KHgP [#194] by r2SCAN+rVV10 -> E$_{form}$ -0.39 eV per atom
Ba$_2$Si(BF$_4$)$_2$F$_6$ [#146] by G0W0@r2SCAN, before the exciton -> calculated fundamental gap from G0W0 without electron–hole interaction 12.67 eV